Calculated properties

compound, space group, functional, result, expt.
SrPbBr2F2, P4mm, r²SCAN, ρ 6.14 g/cm3; signed distance to the hull of all other phases (positive above) 30 meV per atom; cohesive energy 4.13 eV atom⁻¹, -
arsenopyrite-type RuSbTe, -, r²SCAN, ρ 8.70 g/cm3; cohesive energy 4.06 eV atom⁻¹, "density = 8.87 g/cm³ (arsenopyrite type, 298 K, X-ray density)"
BaSrPd2H4, P4/mmm, r²SCAN, ρ 6.33 g/cm3; signed distance to the hull of all other phases (positive above) 39 meV per atom; cohesive energy 3.24 eV atom⁻¹; D(EF) 0.21 per eV per atom, -
Cu3MgS8, "P21, #4", r²SCAN, ρ 3.84 g/cm3; signed distance to the hull of all other phases (positive above) 45 meV per atom; cohesive energy 3.47 eV atom⁻¹; D(EF) 0.41 per eV per atom, -
NiGeS, "P21/c, #14", r²SCAN, ρ 5.96 g/cm3; cohesive energy 4.24 eV atom⁻¹; D(EF) 0.073 per eV per atom, -
BiMgTe2I, "C2/m, #12", r²SCAN, ρ 5.99 g/cm3; signed distance to the hull of all other phases (positive above) 38 meV per atom; cohesive energy 2.64 eV atom⁻¹, -
Ni3Cd2S2, "R-3m, #166", r²SCAN, ρ 6.85 g/cm3; signed distance to the hull of all other phases (positive above) 57 meV per atom; cohesive energy 3.55 eV atom⁻¹; D(EF) 0.38 per eV per atom, -
Sr3TiNb2O10, "Cmcm, #63", r²SCAN, ρ 5.17 g/cm3; signed distance to the hull of all other phases (positive above) 11 meV per atom; cohesive energy 6.48 eV atom⁻¹, -
Sr2AgReO6, P21/c, r²SCAN, ρ 6.71 g/cm3; signed distance to the hull of all other phases (positive above) 23 meV per atom; cohesive energy 5.32 eV atom⁻¹, -
SrPtRh2O6, "Cmcm, #63", r²SCAN, ρ 6.92 g/cm3; signed distance to the hull of all other phases (positive above) 27 meV per atom; cohesive energy 4.88 eV atom⁻¹, -
LiIr2Ge, "Fm-3m, #225", r²SCAN, ρ 15.11 g/cm3; signed distance to the hull of all other phases (positive above) -48 meV per atom; cohesive energy 5.36 eV atom⁻¹; D(EF) 0.21 per eV per atom, -
LuAu3, "I4/mmm, #139", r²SCAN, ρ 16.68 g/cm3; signed distance to the hull of all other phases (positive above) 44 meV per atom; cohesive energy 4.34 eV atom⁻¹; D(EF) 0.36 per eV per atom, -